Computed values

| Compound | Space group | Case | Method | Remark | Result |
|---|---|---|---|---|---|
| monoclinic ZrO2 | P21/c | Ga on Zr's site next to N on O's site, charge -1, spin 1/2, on the O site with 3 Zr at a mean 2.09 Å, about C1 symmetry, nucleus: Ga with 5 O at 1.93 to 2.16 Å and 1 N at 1.98 Å, part of the defect, 1.98 Å from the atom with the most spin | DD-PBE0 on HSE06 geometries | this charge is never the stable one; the isotropic part lacks core polarization | isotropic ⁶⁹Ga hyperfine coupling a -150 MHz; axial ⁶⁹Ga hyperfine coupling b (A∥ = a + 2b) 1.81 MHz |
| corundum (Al₂O₃) | - | Si replacing Al adjacent to N replacing O, charge -2, atom: Al with 5 O at 1.77 to 2.13 Å and 1 N at 1.91 Å, 1.9 Å from the defect | r²SCAN ΔSCF | such values missed their lab check, which had only other elements | core-level Al 2p binding-energy shift (relative to the perfect crystal) -1.39 eV; initial-state part of the Al 2p shift (relative to the perfect crystal) -1.30 eV; final-state (screening) part of the Al 2p shift (relative to the perfect crystal) -0.09 eV |
| bilayer of a-Al₂O₃ on top of a-In₃GaZn₂O₈ | - | Zn atom (bonded to 3 O at 1.84 to 2.02 Å; 3.5 Å from the defect's centre; 0.3 Å into the amorphous In3GaZn2O8 from the interface) at an In vacancy with added 2 H (charge -1; 2.0 Å into the amorphous In3GaZn2O8 from the interface) in a stack | r²SCAN ΔSCF on HSE06 geometries | atoms' shifts narrowly missed their lab check; one small model of the interface | core-level Zn 2p binding-energy shift (relative to the mean line inside the amorphous In3GaZn2O8 without the defect) 0.14 eV |
| one Sc atom on free-standing single-layer h-BN with a tetravacancy (one N and its three neighbours) having 6 H-terminated rim atoms, one H each | - | - | RPBE on r²SCAN+rVV10 geometries | the same calculation in r2SCAN+rVV10 missed its lab check | energy relative to the free atom (at the transition state for passing through) 0.90 eV; energy relative to an adatom on the pristine sheet (at the transition state for passing through) 0.83 eV |
| Ge substituting for Ga near the SiO₂/GaN interfaces on both polar faces | - | SiO₂/GaN interface 1, gallium-polar (0001) orientation of the GaN, 3.2 Å into the GaN | TASK | one site in one model; shallow levels aren't counted | stable charge with the Fermi level at the VBM of GaN 1 e; stable charge with the Fermi level at the CBM of GaN 0.00 e |
| clean Ir(111) | - | surface Ir atom (bonded to 9 Ir, and to Ru of the adsorbate; level with the adsorbate-free surface's top heavy atom; one of 4 alike) beside the adsorbed product of the step Ru(EtCp)2 → Ru(EtCp)* + EtCp*, adsorbate coverage of 0.98 per nm² | PBEsol ΔSCF on r²SCAN+rVV10 geometries | its lab check passed, but had no case like this; the product may have lower forms | core-level Ir 4f7/2 binding energy (from the Fermi level, calibrated to one measured line) 60.33 eV; core-level Ir 4f7/2 binding-energy shift (relative to the substrate's own line) -0.48 eV |
| clean Co(0001) | - | ordered monolayer of the sulfonic acid C10H5F17O3S (R-SO3H → RSO3* + ½ H2, R = 1H,1H,2H,2H-perfluorodecyl), 3.17 × 10¹⁴ molecules/cm², 1 per cell | r²SCAN+rVV10 on rev-vdW-DF2 geometries | not checked against measurements; uncertain by about 0.2 μB | change in the ferromagnetic slab's spin moment on coating 0.4 μB per molecule |
| Ti(0001) at a terrace loading of 3.4 F/nm² | - | etch step *TiF + *F → TiF2(g) (the Ti is an adatom, and takes F from the terrace), 1.19 nm² slab cell | transition-state theory on RPBE//r²SCAN+rVV10 | not checked against measurements; its electronic state is in doubt; r2SCAN+rVV10's magnetism here may be an artefact; the products lie above the transition state | log10 of the rate constant of crossing the barrier in s⁻¹ (25 °C) 4.1; log10 of the rate constant of crossing the barrier in s⁻¹ (250 °C) 7.9; log10 of the rate constant of crossing the barrier in s⁻¹ (600 °C) 9.9 |
| amorphous In-Ga-Zn oxide (In:Ga:Zn = 3:2:1) | - | In atom (bonded to 5 O; to 6 O without the defect; 3.88 Å from the defect) at an O vacancy holding two H (charge +2; as one H on metal and a hydroxyl; the missing O was bonded to 1 In, 1 Ga and 1 Zn; nearest metals Zn at 1.9 Å, Ga at 1.9 Å, In at 2.3 Å, Ga at 3.3 Å and In at 3.7 Å) | LAK on r²SCAN geometries | such values missed their lab check, which had only other elements; a learned potential made the glass | quadrupole coupling C_Q of ¹¹⁵In -157 MHz |
| Ga1 P1 | - | S replacing P adjacent to N replacing P, charge 0, spin 1/2, about Cs symmetry, nucleus: S with 4 Ga at 2.40 to 2.59 Å, part of the defect, 2.59 Å from the atom with the most spin | r²SCAN on HSE06 geometries | this charge is never the stable one; the isotropic part lacks core polarization | isotropic ³³S hyperfine coupling a 79.5 MHz; axial ³³S hyperfine coupling b (A∥ = a + 2b) 2.25 MHz |
| a single Mo adatom on Al(111) under 1.5% of biaxial compression | - | - | transition-state theory on RPBE with r²SCAN+rVV10's prefactor | not checked against measurements; functionals disagree on its spin; only a scale, as the barrier is under 3 kT | rate per path of hopping in the easiest direction (400 °C) 2.2e+11 s⁻¹ |
| In1 P1 | F4̄3m | Mn_In substitutional defect in the In core of a 60° full dislocation, Burgers vector 1/2⟨110⟩, line along ⟨110⟩, glide plane (111), core structure: glide set, with a 5/7 ring and a single period, one defect per 16.7 Å of line | DFT-r2SCAN | not checked against measurements; includes the potential of a charged line, which depends on the cell | transition level above the bulk valence band (0/-1, at the core) 0.46 eV |
| the gas-phase addition Mo((CH3)3CN)2Cl2 + HCl → Mo((CH3)3CNH)((CH3)3CN)Cl3 | - | - | ωB97M-V//ωB97X-D3(BJ) | - | Eckart tunneling factor at the highest transition state (100 °C) 2.2; Eckart tunneling factor at the highest transition state (200 °C) 1.6; Eckart tunneling factor at the highest transition state (300 °C) 1.4; Eckart tunneling factor at the highest transition state (400 °C) 1.3 |
| reconstructed F/NH-containing amorphous Si₃N₄ with 6.9 nm⁻² of adsorbed HF | - | removal of one surface atom as SiF4(g), 1.16 nm² slab cell | HSE06//r²SCAN+rVV10 | not checked against measurements; a rebuilt layer, which a real surface needn't reach; an upper bound; one patch of a glass that a learned potential made | removal energy (at the easiest site found, with any ligands taken from the surface) 3.32 eV |
| α-cristobalite SiO2(101) with 4.9 single silanols per nm² | - | etch step (*O)SiF(CH3)2 + HCl(g) → *OH + SiClF(CH3)2(g) (HCl breaking the last Si-O back bond), 1.63 nm² cell | transition-state theory on rev-vdW-DF2//r²SCAN+rVV10 | r2SCAN+rVV10 missed its lab check on barriers | log10 of the rate of crossing the barrier in s⁻¹ (from the gas at 1 Torr, per free site, 25 °C) -12.3; log10 of the rate of crossing the barrier in s⁻¹ (from the gas at 1 Torr, per free site, 250 °C) -5.9; log10 of the rate of crossing the barrier in s⁻¹ (from the gas at 1 Torr, per free site, 600 °C) -2.4; log10 of the rate constant of crossing the barrier in s⁻¹ (from the adsorbed state, 25 °C) -8.3; log10 of the rate constant of crossing the barrier in s⁻¹ (from the adsorbed state, 250 °C) 0.4; log10 of the rate constant of crossing the barrier in s⁻¹ (from the adsorbed state, 600 °C) 5.0 |
| substitutional Zn at a top-layer Al site of the Al-terminated NiAl(100) surface | - | - | rev-vdW-DF2 | this method missed its lab check on pure metals | segregation energy (from the like site 5.7 Å deep, negative if this site is favored) -0.67 eV |